chalcopyrite BeSiN2 by r2SCAN meta-GGA → enthalpy of formation -1.4 eV/atom